- TiCu (Cmmm): TPSS density of states within about 0.4 eV of the Fermi energy 1.073 states/eV per atom
- rocksalt LaO, +1.5% biaxial strain in the (001) plane: LAK computed VBM–CBM gap 0.00 eV [measured: unstrained LaO (NaCl type, Fm-3m): band gap 0 eV (metallic, no gap)]
- Sr4Au6GaSi (Fmm2): HSE06 computed VBM–CBM gap 0.00 eV
- PtCu2Al4 (Cmmm): PET-OMAD-S (machine-learned potential) formation enthalpy -0.45 eV per atom
- Al5N3O3 (Pmm2): LDA mean atomic volume 11.1 Å³ per atom
- Sr2PdTeO6 (C2/m): PET-OMAD-S (machine-learned potential) VRH shear modulus G 41.88 GPa, Young's modulus (Voigt–Reuss–Hill average) 111.7 GPa, VRH Poisson's ratio 0.333, vL (polycrystal) 5.282 km/s, polycrystalline shear wave velocity 2.642 km/s, elastic Debye temperature θD 366.2 K
- In8NP7 (P-4m2): r2SCAN+D4 direction-averaged hole mass mh (harmonic mean) 0.118 m₀
- BaSr5Si2O10 (Fmm2), -3.6% biaxial strain in the (001) plane, other dimensions held: evGW@r2SCAN computed VBM–CBM gap 6.32 eV
- YHfGa6 (P4/mmm): PET-OMat-S (machine-learned potential) frequency of the lowest Γ-point optical mode (negative values denote imaginary frequencies) 62.97 cm-1
- Ta2Al3Co3 (C222): optB86b-vdW total magnetic moment per atom 0.16 μ_B/atom
- MnInAl2 (I4/mmm): r2SCAN-L computed VBM–CBM gap 0.00 eV
- Cu2CdGeSe2Te2 (C2): r2SCAN computed direct gap Eg,dir 0.177 eV
- Pb4SSe2Te (R3m), at 2 GPa: r2SCAN+rVV10 computed direct gap Eg,dir 0.580 eV
- PbCdSnTe3 (P3m1): PET-OMAD-S (machine-learned potential) B0 44 GPa
- KRbLaYS4 (P2/m): r2SCAN+rVV10 mean atomic volume 28.1 Å³ per atom
- TaAgPtNi (I-4m2): PBEsol electrical resistivity at 300 K 58.4 micro-ohm cm